DFT results

When SnGaMo3Zr3 [R3, no. 146] (under an applied pressure of 12 GPa) is calculated with SevenNet-l3i5 (machine-learned potential), the atomic volume is 17.3 Å³ per atom.